First-principles data

compound & symmetry & method & result \\
\hline
HgS & P42/mnm & r2SCAN+rVV10 & Hg 5d partial density of states at the Fermi level per eV per Hg atom 0.001; S 3p partial density of states at the Fermi level per eV per S atom 0.003 \\
WNi$_{12}$Ge$_3$ & P4/mmm & DFT (r2SCAN) & volume-specific absorption cross-section σ$_{abs}$/V of a small sphere in H₂O (400–700 nm) 13 μm²/μm³; volume-specific absorption cross-section σ$_{abs}$/V of a small sphere in H₂O (700–1350 nm) 2.6 μm²/μm³ \\